P at the Σ13 (510)[001] symmetric tilt grain boundary in bcc Mo, one solute atom per 0.76 nm² | DFT-r2SCAN (remark: this method missed its lab check) | E_seg,min (from a bulk Mo substitutional site, negative if bound): -2.47 eV